Computed values

We ran r2SCAN on Cd₅Mn₂Fe₈Ga₆S₂₈ in I4̄2m, #121 and found that its atomic volume is 22.0 Å³ per atom. We ran r2SCAN on NbRe₂Rh₅(101) in Pmmn, #59 and found that its workfunction is 4.37 eV. We ran r2SCAN on Cr₅Si₃(011) in F222, #22 and found that its surface energy is 1.82 J m⁻². We ran r2SCANh on RbInSiO₄ in R3̄, #148 and found that its formation energy is -2.29 eV per atom. When the (112) surface of Nb2V5BeSiB4 in P4/mcc is calculated with r2SCAN, the workfunction is 3.83 eV. When Hf5Ti12Pd6Cu2 in I4/mmm is calculated with PBEsol, the bulk modulus B is 145 GPa. When Ta₁₂CrGa₅C₆ in P6̄2m, #189 is calculated with PBEsol, the shear modulus μ is 124 GPa and the modulus of elasticity is 311 GPa. We ran r2SCAN on the (210) surface of Rb3K(BF4)4 in Pm and found that its surface energy is 0.16 J m⁻². When Cs₂MoCl₆ in Fm3̄m, #225 is calculated with r2SCAN+U+rVV10, the bulk modulus B is 16 GPa. We ran r2SCAN+rVV10 on HgMnTe(001) in P4/nmm, #129 and found that its surface energy is 0.19 J m⁻². When Cr₃BC in Pnma, #62 is calculated with r2SCAN, the atomic volume is 9.4 Å³ per atom. We ran r2SCAN+rVV10 on Ac₂O₂Se in P6₃/mmc, #194 and found that its shear modulus μ is 44 GPa and its modulus of elasticity is 114 GPa. When Hf₃Ti₂N₆(131) in C2/m, #12 is calculated with r2SCAN, the workfunction is 2.95 eV. We ran r2SCAN on Cr₃Ni₃Pd in P4/mmm, #123 and found that its mass per unit volume is 8.45 g/cm³, its decomposition energy (negative if stable) is 42 meV/atom, its cohesive energy (E_coh) is 4.08 eV per atom and its N(EF) is 0.88 per eV per atom. When LaCu₃AlTc₃O₁₂ in P2₁/m, #11 is calculated with r2SCAN+U (remark: the magnetic order is undecided), the total magnetic moment per atom is 0.15 Bohr magnetons per atom. We ran r2SCAN on Sr2SnWO6 in P-1 and found that its atomic volume is 15.4 Å³ per atom. We ran optB86b-vdW on KCuTe in P6₃/mmc, #194 and found that its total magnetic moment per atom is 0.00 Bohr magnetons per atom. When Sr₂ZrSe₄ in Pbca, #61 is calculated with r2SCAN, the atomic volume is 29.9 Å³ per atom. We ran r2SCAN on Ni₂Si₃P in Pn3̄m, #224 and found that its bulk modulus B is 154 GPa. When YCoZn4 in P-6m2 is calculated with r2SCAN, the total magnetic moment per atom is 0.00 Bohr magnetons per atom. When Li₆Ni₃Fe₅CrO₁₅ in C2/c, #15 is calculated with r2SCAN+U, the total magnetic moment per atom is 0.00 Bohr magnetons per atom. When the (01-12) surface of Cr6CN3 in R3 is calculated with r2SCAN, the surface energy is 1.72 J m⁻². We ran r2SCAN+rVV10 on Fe₂Re₄O₁₆(O₂)·12H₂O in P1̄, #2 and found that its shear modulus μ is 7 GPa and its modulus of elasticity is 18 GPa. When Mn₃Au in P6₃/mmc, #194 (double counting: fixed, kelvin: 600) is calculated with PBEsol+DMFT at 600 K with a fixed double counting, the proportion of states on the magnetic ions at the poorer edge of the DMFT band gap, defined as 0 if the gap is absent or set by a broad band is 0.00 % and the average long-lived magnetic moment of the Mn atoms from DMFT is 3.70 μ_B. When Cu₂MgO₄ in Fd3̄m, #227 is calculated with r2SCAN+U, the atomic volume is 10.2 Å³ per atom. We ran r2SCAN on Ga₆AlAs₇ in R3m, #160 and found that its atomic volume is 22.8 Å³ per atom. We ran HSE06 on BaClF₅ in I4/mcm, #140 and found that its calculated band-gap energy is 4.05 eV. When In₃SbS₄ in Pmn2₁, #31 is calculated with r2SCAN+rVV10, the formation energy is -0.64 eV per atom. When Sr₂Th₄H₁₃(011̄3) in P3m1, #156 is calculated with r2SCAN, the surface energy is 0.91 J m⁻². When TiW₂O₆ in Pnnm, #58 is calculated with r2SCAN+U, the formation energy is -2.41 eV per atom. When Mn₄VO₅ in I4/m, #87 is calculated with r2SCAN+U, the bulk modulus B is 166 GPa. When Mg₃Sb₂S(101̄1) in P6̄m2, #187 is calculated with r2SCAN+rVV10 (remark: perhaps lowered by a distortion), the surface energy is 0.35 J m⁻².